| Compound | Space group | System | Theory | Remark | Result | experiment |
|---|---|---|---|---|---|---|
| trigonal Pd2AuCuSn4 | P-3m1 | - | DFT-LDA | doubtful: it includes the strain energy of another functional's geometry | ΔHf -0.3 eV/atom | - |
| orthorhombic Zr2As2Te | Immm | - | DFT-LDA | doubtful: it includes the strain energy of another functional's geometry | ΔHf -0.8 eV/atom | - |
| monoclinic Cu4ZnCdSn2S8 | C2 | biaxially strained by +2% in the (001) plane | HSE06 hybrid DFT | - | longest center-to-vertex distance in the Sn coordination polyhedron 2.453 angstrom; (001) out-of-plane strain -1.525 % | - |
| rhombohedral AcCd2BiO6 | R3 | (0001) biaxial strain, ε∥ = -3.6%, ε⊥ = 0 | mBJ | - | effective mass of electrons 0.45 m_e | - |
| rhombohedral BaSrLa2CoTe2O12 | R3 | - | r2SCAN meta-GGA | - | V/N 13 Å3/atom | - |
| tetragonal Rb2MnBr4 | I4/mmm | - | r2SCAN meta-GGA | not the ground state | ΔHf -1.8 eV/atom | - |
| tetragonal AgSb2PSe2 | I-4m2 | constrained to the AgIn2PSe2 lattice | r2SCAN meta-GGA | - | DOS near EF (about ±0.2 eV) 0.400 states/eV per atom | - |
| monoclinic Na2PbI4 | P2/m | - | HSE06 hybrid DFT | - | ΔE vs. Cmmm order 38.70 meV per atom | - |
| tetragonal Ti4W5 | I4/mmm | - | rev-vdW-DF2 | - | DOS near EF (about ±0.2 eV) 1.277 states/eV per atom | - |
| monoclinic Zn4SiGe3O12 | Cm | biaxially strained by +2% in the (010) plane | DFT (PBEsol) | - | V/N 14 Å3/atom | - |
| trigonal ScAlSi2 | P-3m1 | - | DFT (PBEsol) | - | bulk modulus B 90 GPa | - |
| tetragonal Na2TiWN4 | I-4 | - | HSE06 hybrid DFT | - | calculated minimum direct band gap 3.549 eV; Voigt–Reuss–Hill shear modulus 39.58 GPa; Young's modulus E in the Hill approximation 100.7 GPa; elastic constant C11 132.0 GPa; elastic constant C12 33.31 GPa; elastic constant C13 58.25 GPa | - |
| monoclinic Ti4CoNi3Si4 | Pm | under uniaxial strain of -3% in the [010] direction | PET-OMat-S (machine-learned potential) | - | E_strained − E_unstrained 5.303 meV per atom; stress along the uniaxial loading direction (positive for tension) -4.250 GPa | - |
| monoclinic SnPb5SeTe5 | Pm | - | PET-OMat-S (machine-learned potential) | - | Voigt–Reuss–Hill shear modulus 11.28 GPa; Young's modulus E in the Hill approximation 30.20 GPa; Poisson's ratio (Hill) 0.339; longitudinal acoustic velocity (polycrystalline average) 2.479 km/s; transverse sound velocity vt of the polycrystalline aggregate 1.223 km/s; elastic Debye temperature θD 125.8 K | - |
| tetragonal CsLiHgTe2 | I-4m2 | - | HSE06 hybrid DFT | - | effective mass of electrons 0.16 m_e | - |
| rhombohedral Sr2AsBr | R-3m | - | DFT-LDA | - | bulk modulus B 38 GPa | - |
| tetragonal Ir12Co2Ni | I4/m | biaxially strained by +1.6% in the (001) plane | MACE-MPA-0 (machine-learned potential) | - | E_strained − E_unstrained 11.86 meV per atom; direction-averaged in-plane stress σip (positive for tension) 8.314 GPa | - |
| monoclinic Ba3Sc2Bi4 | C2/m | (100) biaxial strain, ε∥ = +1.5%, ε⊥ = 0 | GW (G₀W₀@PBE) | - | calculated band gap 1.1 eV | - |
| monoclinic PtTaNbTe6 | Cm | - | r²SCAN+rVV10 | - | DOS near EF (about ±0.2 eV) 0.238 states/eV per atom | - |
| monoclinic TaI3Br | C2/m | - | TASK | doubtful | hole effective mass (harmonic mean over directions) 0.819 m_e | - |
| Pt3S2Se2Te2 | P3m1 | - | DFT-LDA | - | calculated band gap 0.0 eV | - |
| rhombohedral InGa4Al2Sb7 | R3m | - | MACE-MPA-0 (machine-learned potential) | - | lowest zone-centre optic mode frequency (negative when imaginary) 24.51 cm⁻¹ | - |
| tetragonal CoMn3 | P4/nmm | - | DFT (PBEsol) | doubtful; without LO-TO splitting | top zone-centre optical mode 289 cm⁻¹ | - |
| Sn2SeTe | - | 2D sheet, -1.2% equibiaxial in-plane strain | GW (G₀W₀@r²SCAN) | - | calculated band gap 0.7 eV | - |
| tetragonal AlB4N5 | I-4 | - | TASK | - | effective mass of electrons 0.39 m_e | - |
| tetragonal CsHg2P | I41/amd | - | HSE06 hybrid DFT | - | calculated band gap 0.0 eV | - |
| rhombohedral KIn2TiCl6 | R3 | uniaxial strain ∥ [1-100]: -3%, transverse dimensions constant | r2SCAN meta-GGA | - | net magnetic moment μ 0.1 μB per atom | - |
| D019 Fe3Ge | P63/mmc | - | HSE06 hybrid DFT | - | net magnetic moment μ 2.2 μB per atom | saturation moment per atom = 1.43 μB (Ni3Sn type) |
| orthorhombic SrAu2GeS4 | I222 | - | DFT (PBEsol) | doubtful | lattice parameter a 6.323 angstrom; unit-cell edge length c 7.822 angstrom | - |
| PdTe | Fm-3m | +1% biaxial strain in the (001) plane | DFT (PBEsol) | without LO-TO splitting | top zone-centre optical mode 152 cm⁻¹ | - |
| rhombohedral SrTiH4 | R-3m | 8 GPa | PBEsol+DMFT | - | maximum long-time d-shell magnetic moment in the paramagnetic phase 0.420 Bohr magnetons; maximum instantaneous local moment of a d shell 1.728 Bohr magnetons; quasiparticle mass enhancement 1.464 | - |
| tetragonal CrNi2Al3 | P4/mmm | - | PET-OMat-S (machine-learned potential) | not the ground state | ΔHf -0.4 eV/atom | - |